{"formula": "Ca1 Pb1 Sn1 Te3", "sg": "Imm2", "xc": "vdW-DF3-opt1", "remark": "doubtful: it includes the strain energy of another functional's geometry", "enthalpy of mixing ΔH_mix from the Immm end members CaPb2Te3 and CaSn2Te3 [meV per atom]": 1.265}